{"formula": "α-Al2O3", "sg": "R-3c, #167", "case": "C incorporated on the Al sublattice complexed with an Al vacancy, q = -1, S = 1/2, approximately C1 symmetry", "xc": "DD-PBE0 on HSE06 geometries", "sum of Al atomic spin populations [electrons]": -0.01, "sum of C atomic spin populations [electrons]": 0.00, "sum of O atomic spin populations [electrons]": 1.01}